the aqueous conversion of [Y(H2PO4)(H2O)7]²⁺ (square antiprismatic, singlet, ligand bound by 1 phosphoryl O, protonated at phosphoryl O ×2) to [Y(H2PO4)(H2O)8]²⁺ (tricapped trigonal prismatic, singlet, ligand bound by 1 phosphoryl O, protonated at phosphoryl O ×2), balanced by liquid water; ligand, in any protonation state: phosphate
functional: r²SCAN-D4/SMD//B3LYP-D4 with no outer waters
remark: not checked against measurements
standard Gibbs free energy change at 25 °C: 10.2 kJ/mol

Σ7 (111) twist grain boundary in diamond-cubic Ge
functional: r2SCAN
remark: not checked against measurements; may depend on the cell's size
work of separation: 1.92 J m-2

elementary step *AlH(N(CH3)3) → *AlH + *N(CH3)3 on the (111) surface of iridium
functional: RPBE//rev-vdW-DF2
remark: a bond is so stretched that an adsorbate may be little more than its pieces; the barrier may be far too high, as the path may not begin at the reactant's lowest pose
activation energy (Ea) relative to the adsorbed reactant state: 1.25 eV

diamond cubic Si (Fd-3m, #227), In–O defect pair (In_Si–O_i), charge 0, spin 1/2, about Cs symmetry, nucleus: Si with 4 Si at 2.35 to 2.36 Å, 5.82 Å from the atom with the most spin
functional: HSE06
remark: the isotropic part lacks core polarization
²⁹Si isotropic hyperfine coupling constant: -18.1 MHz
²⁹Si anisotropic hyperfine parameter b (with A∥ = a + 2b): -5.18 MHz

Al8Mo3 (C2/m, #12), randomly distributed Al vacancies, 6.1 defects per 100 lattice sites, i.e. 8% of the Al sublattice
functional: PBEsol
ρ_calc: 5.07 g cm⁻³
(V − V_perfect)/V_perfect at equal number of lattice sites (uncertainty ≥ 0.5 pp): -2.4 %

amorphous In2O3, O atom (bonded to 4 In; 3.82 Å from the defect) at an O vacancy (charge 0; the missing O was bonded to 4 In; nearest metals In at 2.0 Å, In at 2.0 Å, In at 2.4 Å, In at 2.7 Å and In at 4.0 Å)
functional: HSE06 on r²SCAN geometries
remark: such values missed their lab check; a learned potential made the glass; it may ionize in a larger cell
oxygen-17 quadrupolar coupling C_Q: -2.55 MHz

Al3Sc (Pm-3m, #221), 0.2 at.% Sc-rich
functional: r²SCAN + transition-state theory with r²SCAN vibrations
remark: this method missed its lab check on diffusion in compounds; a lower path may exist
diffusion activation energy Q at 300 °C for net transport of entire formula units (not tracer diffusion): 1.93 eV
lg(D/(cm²/s)) for net, non-tracer transport of entire formula units, T = 100 °C: -29.9
lg(D/(cm²/s)) for net, non-tracer transport of entire formula units, T = 300 °C: -20.8
lg(D/(cm²/s)) for net, non-tracer transport of entire formula units, T = 400 °C: -18.2
pre-exponential factor of the net-transport (non-tracer) diffusion coefficient of whole formula units: 0.0002 cm²/s
activation volume ΔV* of the net-transport diffusion coefficient of complete formula units (not a tracer coefficient): 0.95 atomic volumes

fluorinated wurtzite ZnO(10-10), with 11.9 F per nm², ligand transfer F* + Al(CH3)3 → CH3* + AlF(CH3)2, which hands CH3 to a top Zn atom (originally bonded to 4 F and 1 O; already with 1 CH3 in place of as many F; already 4.5 Å from its original site), 1.34 nm² cell
functional: r²SCAN+rVV10
remark: this method missed its lab check on barriers; a higher saddle may lie on the way; a lower path may exist; the barrier may be largely the molecule's release from another site; the surface is metastable, as it has a lower form
forward activation barrier starting from the adsorbed reactant: 1.02 eV
ETS − E_separated reactants: -0.87 eV
ETS − E_intermediate for the reverse step: 0.24 eV
effective barrier including desorption, defined as the largest rise from any state to a later state: 1.52 eV